Computed values

Task: estimate the LDA result for a sheet of Hf3Se5S (P31m) (1 layer).
Answer: IP 5.87 eV

Q: What does LAK give for SnSi3(11-20) surface (P3m1, no. 156) (H-capped slab of thickness 8.0 Å)?
A: The E_vac − E_CBM is 2.98 eV.

Q: What does PET-MAD-S 1.6 (machine-learned potential) give for FeSi-type PtAl(001) surface (4.9 Å slab)?
A: The surface energy σ is 1.54 J m⁻².

Task: estimate the EAM (force field) result for NiAl3(010) surface (Pnma, no. 62) (3.7 Å slab).
Answer: surface energy σ 1.50 J m⁻²

Q: What does PBE give for ilmenite CoTiO3(0001) surface (9.3 Å slab)?
A: The mean nearest-neighbour distance is 1.899 Å and the shortest interatomic contact is 1.860 Å.

Task: estimate the LDA result for SnGeSTe (Cm, no. 8).
Answer: V/N 24.8 Å^3/atom

Q: What does HSEsol give for V_W^{×} in K2WO4 (C2/m, no. 12) (28-atom simulation cell)?
A: The calculated largest energy gap near the Fermi level is 3.308 eV, the calculated HOMO-LUMO gap is 3.308 eV, the cell spin magnetic moment is 6 μ_B and the maximum site-projected spin moment is 1.461 μ_B.

Q: What does PBEsol give for Sr_Bi^{×} in Sr4Bi3 (I-43d, no. 220) (28-atom simulation cell)?
A: The density of states within about 0.4 eV of the Fermi energy is 0.146 states/eV per atom.